Within LAK on r²SCAN geometries, an O atom (neighbours Ga at 1.90 Å (which has 3 O), Zn at 1.95 Å (4 O), Zn at 2.02 Å (4 O), Zn at 2.04 Å (4 O); 2.84 Å from the defect) at an O vacancy (charge +1; the missing O was bonded to 1 Ga and 3 Zn; nearest metals Ga at 1.8 Å, Zn at 2.1 Å, Zn at 2.9 Å, Zn at 3.1 Å and Ga at 3.3 Å) in amorphous InGaZnO4 quenched at 3 K/ps (remark: a learned potential made the glass; it may ionize in a larger cell; this form is never the stable one in HSE06) is found to have a net s spin on the atom (in its PAW sphere) of 0.007 electrons and a net p spin on the atom (in its PAW sphere) of 0.062 electrons.